[HSE06] Li15Lu16AuO32 (Cm, monoclinic): ΔHf = -2.96 eV per atom